Simulation summary

## beta-magnesium diphosphate (C2/m)
PBEsol results
mean bond length at the Mg site for 6-fold coordination: 2.110 Å

## MgZn3Ag2F10 (Cm)
HSE06 results
mean bond length at the Mg site for 6-fold coordination: 2.012 Å
mean bond length at the Zn site for 6-fold coordination: 2.054 Å

## MgZnPb4Sn4Te10 (Pm)
PBEsol results
mean bond length at the Mg site for 6-fold coordination: 3.026 Å
mean bond length at the Zn site for 6-fold coordination: 3.019 Å

## Mg2CuF8 (C2/m)
PBEsol results
mean bond length at the Mg site for 6-fold coordination: 2.027 Å